DFT results

At the r2SCAN level, CaCu4Si2 (I4/mcm, tetragonal) shows a L* value of 71, a CIELAB a* of -1, a b* value of -4 and a C*_ab of 4. At the r2SCAN level, VGa12Al6 (R-3, rhombohedral) shows a L* value of 88, a CIELAB a* of 0.00, a b* value of 0.00 and a C*_ab of 1.